First-principles data

| crystal | space group | system | method | remark | result |
|---|---|---|---|---|---|
| orthorhombic Ca2 N3 Ta1 | Cmc2$_{1}$ | - | r²SCAN | - | largest Pockels coefficient 1.28 pm/V; largest n3r 14.1 pm/V; largest n3r over the permittivity along the field 1.50 pm/V |
| Sn2Sb2Te4S | P-3m1 | holes | r²SCAN with spin–orbit coupling | The undoped crystal's own electrons and holes change the coefficient by 10 μV/K or more up to 10¹⁸ per cm³ at 300 K, up to 10¹⁹ at 600 K and up to 10²⁰ at 900 K, and the second set's often at heavier doping and lower temperature too. Those values hang on the gap, and on giving electrons and holes the same relaxation time. r2SCAN usually makes a gap too narrow. HSE06 gives these bands a gap of 0.11 eV | Seebeck coefficient at 900 K (doping 1e+18 per cm³) 59 μV/K; Seebeck coefficient at 900 K (doping 1e+19 per cm³) 125 μV/K; Seebeck coefficient at 900 K (doping 1e+20 per cm³) 224 μV/K; Seebeck coefficient at 900 K (doping 1e+21 per cm³) 89 μV/K |
| tetragonal Ba1 Ca1 Te4 | P4/nbm | - | r²SCAN+rVV10 | - | calculated band gap 0.5 eV |
| defect chalcopyrite zinc selenogallate | I-4 | T = 300 K | r²SCAN | - | median free path (heat carriers) 110 nm; median speed (heat carriers) 2.2 km/s; median lifetime (heat carriers) 48 ps |
| orthorhombic As1 Ca2 P1 Zn1 | Cmc2$_{1}$ | T = 600 K | r²SCAN | - | cubic forces at classical thermal displacements percent of harmonic 27; four phonon percent of heat carrying phonons scattering 11; tunnelling percent of conductivity 16 |
| tetragonal Be1 Se4 Zn3 | I-42m | T = 600 K | r²SCAN | - | lattice thermal conductivity 6.8 W/(m K); isotopically pure lattice thermal conductivity 6.9 W/(m K); lattice thermal conductivity in 100 nm grains 3.8 W/(m K); lattice thermal diffusivity 3.5 mm²/s; isochoric heat capacity 1.91 MJ/(m³ K); heat capacity weighted anharmonic linewidth percent of frequency 2.0 |
| orthorhombic zinc germanium dinitride | Pna2$_{1}$ | - | r²SCAN | - | percent change of axes for 1 percent of volume (a) 0.33; percent change of axes for 1 percent of volume (b) 0.35; percent change of axes for 1 percent of volume (c) 0.32 |
| triclinic zinc hexafluoroantimonate | P-1 | - | r²SCAN+rVV10 and r²SCAN | - | electron Frohlich coupling 3.62; electron polaron binding 172 meV; electron polaron mass 1.5 m_e; mean longitudinal polar phonon 45 meV |